When AlCo2Pr2 (space group Immm) is calculated with r²SCAN, the bulk modulus K is 70 GPa.
When Ni3VO5 (space group P21/m) is calculated with r2SCAN+U, the formation energy is -1.6 eV/atom.
We ran r²SCAN on Sr3YFeN4 (space group P21) (remark: the magnetic order is undecided) and found that its magnetization M is 0.0 μ_B/atom.
When the (-111) surface of Cs8CrO5(N3)3F (space group P1) (no spin) is calculated with r2SCAN+rVV10 (remark: perhaps lowered by a distortion), the specific surface energy is 0.2 J/m^2.
When Ca2Au2O3 (space group Pmm2) is calculated with r²SCAN (remark: the magnetic order is undecided), the magnetization M is 0.0 μ_B/atom.
When Bi2Se3 (space group Fddd) is calculated with r2SCAN+D4, the magnetization M is 0.0 μ_B/atom.
We ran r2SCAN+D4 on TeO2 (space group P43212) and found that its volumetric mass density is 6.00 g cm⁻³. Experiment gives it a density of 5.9 g/cm³.
We ran r²SCAN on YNi2C2 (space group Pm) and found that its formation energy is -0.3 eV/atom.